Simulation summary

ωB97M-V on a saddle from the learned potential OrbMol-v2 gives the gas-phase oxidative addition Cu(acac) + H2 → CuH2(acac) (acac: acetylacetonate) (remark: not checked against measurements; DFT didn't confirm this saddle) a transition-state electronic energy relative to the separated reactants (triplet path, step 1 of 2) of 292.3 kJ/mol and a transition-state electronic energy relative to the separated reactants (triplet path, step 2 of 2) of 368.3 kJ/mol.
PBEsol predicts that AlN (P63mc) (wurtzite structure, in shear on (10-10) along [-12-10], other stresses relaxed) (remark: not checked against measurements) has an engineering shear strain γm corresponding to the stress maximum of 21 %.
rev-vdW-DF2//r2SCAN+rVV10 gives the etch step (*O)Si(CH3)3 + HCl(g) + H2O(g) → (*O)SiCl(CH3)2 + CH4(g) + H2O(g) (HCl replacing CH3, with H2O as the proton's relay) on tetragonal α-cristobalite SiO₂(101) slab covered by 2.4 OSi(CH3)3 and 2.4 OH per nm² (1.63 nm² surface cell) (remark: r2SCAN+rVV10 missed its lab check on barriers; a higher saddle may lie on the way) an activation barrier relative to the adsorbed state of 2.35 eV, a transition state energy with respect to the separated reactants of 1.13 eV and a reverse activation energy from the adsorbed products of 2.80 eV.
RPBE//rev-vdW-DF2 gives the reaction 29/4 NiSi2(s) + NiCp(NO)(g) → 1/4 Si3N4(s) + 33/4 NiSi(s) + 1/2 SiO2(s) + 5 SiC(s) + 5/2 H2(g) (remark: this method missed its lab check, putting depositions too far uphill) a reaction energy (electronic) of -8.03 eV, a thermodynamic driving force as ΔG of reaction at 200 °C, each gas at 1 bar of -8.59 eV, a thermodynamic driving force as ΔG of reaction at 300 °C, each gas at 1 bar of -8.60 eV and a thermodynamic driving force as ΔG of reaction at 400 °C, each gas at 1 bar of -8.62 eV.